According to PBEsol, Zn7SSe6 (Imm2, orthorhombic) (+1.2% uniaxial strain parallel to [100]) has a calculated minimum direct band gap of 1.286 eV.

At the HSEsol level, Lu2MoN2O2 (P-6m2, hexagonal) (under 2.5 GPa) shows a largest atomic spin magnetic moment of 0.789 Bohr magnetons.

At the PBE level, Ga3AlO6 (Cm) (-2.4% uniaxial strain along [010]) (remark: doubtful) shows a hole conductivity effective mass (directional harmonic mean) of 3.958 m_0.

At the PBEsol level, WVGeSi3 (P4mm, tetragonal) shows a ρ of 8.077 g/cm^3, an avg. NN distance r_NN of 2.549 Å, a cell parameter a of 3.193 Å, a unit-cell edge length c of 7.896 Å and a ⟨d_NN⟩ (V site, 10-fold coordination) of 2.577 Å.

According to r²SCAN, ScBN2 (P3m1, trigonal) has a calculated minimum direct band gap of 2.505 eV.

At the PET-MAD-S 1.6 (machine-learned potential) level, NaRb3H4 (sodium rubidium hydride) (Pmmm, orthorhombic) (ordered, space group Pmm2) shows a total energy with respect to the Pmmm-ordered phase of 0.000 meV/atom.

At the LDA level, the Ta-W compound TaW4 (C2/m, monoclinic) shows an E_form of -0.08 eV per atom.

According to r²SCAN, InCu7O4 (indium copper oxide) (C2/m, monoclinic) (ε_biax = +0.75% in the (001) plane) has a calculated energy band gap of 0.58 eV.

At the r²SCAN level, anti-NiAs-type NbN (ε_biax = -2% in the (11-20) plane) shows a DOS at the Fermi level of 0.176 states/eV per atom and an avg. Fermi velocity v_F of 5.139 10⁵ m/s.

According to GFN1-xTB (tight binding), HfSi5C6 (P3m1, trigonal) has a single-crystal elastic constant C13 of 80.65 GPa, a single-crystal elastic constant C33 of 358.8 GPa and a single-crystal elastic constant C44 of 4.13 GPa.

At the PET-MAD-S 1.6+D3(BJ) (machine-learned potential) level, TiSi2O6 (C2, monoclinic) (ε_biax = +1.6% in the (001) plane) shows an average volume per atom of 14.3 A^3/atom.

According to PBEsol, LiCo6P4 (lithium cobalt phosphide) (P-6m2, hexagonal) has an E_form of -0.73 eV per atom.